DFT results

When Ni2B (001) [Pnma] (film 6.2 angstroms in thickness) is calculated with HSE12 (remark: doubtful: it includes the strain energy of another functional's geometry), the surface energy σ is 2.1 J/m2.